aqueous half-reaction [Ir(OH)4(H2O)2] + H⁺ + e⁻ ⇌ [Ir(OH)3(H2O)3] / LC-ωPBE-D3(BJ)/SMD//B3LYP-D4 with no outer waters (remark: the same calculation in ωB97M-V/SMD missed its lab check; the method's mean absolute error on like measurements is 0.44 V) / standard reduction potential vs SHE: 0.63 V
the gas-phase ion-pair formation e⁻ + HOCO → CO2⁺ + H⁻ + e⁻, parent molecule: hydroxyformyl radical / r²SCAN-D4//ωB97X-D3(BJ) (remark: not checked against measurements) / thermochemical threshold energy at 0 K: 12.87 eV
third intermediate in the aqueous cleavage of the Si-Sn bond of SiF3-SnH3 (a cluster model of SiGeSn) by HF, 3 further explicit waters, etchant at 1 mol/L, associative path; at this point: with the bond broken and a new group on the center / B3LYP-D4/C-PCM / Si-Sn distance (bond to the leaving group): 5.269 Å / Si-O distance (new bond): 1.838 Å / angle between the new bond and the bond to the leaving group: 34 degrees
Ga(C5H11N)Cl3 (solid, SMILES for C5H11N: C1CCNCC1), molecular crystal, space group P-1, Z = 2 in the primitive cell / r²SCAN+rVV10//rev-vdW-DF2 (remark: the same calculation in rev-vdW-DF2 missed its lab check on differences between like compounds; melting and decomposition are ignored) / log10 of the vapor pressure in Pa (25 °C): -4.4 / log10 of the vapor pressure in Pa (125 °C): 0.5 / log10 of the vapor pressure in Pa (175 °C): 2.1 / log10 of the vapor pressure in Pa (225 °C): 3.4 / sublimation temperature at a vapor pressure of 1 Torr: 447 K